K2NaIn3Cl6 (space group C2/m) was studied in r²SCAN+rVV10, where its energy above hull (E_hull) equals 79 meV per atom, its E_coh equals 3.14 eV atom⁻¹ and its crystallographic density Dx equals 3.16 g/cc.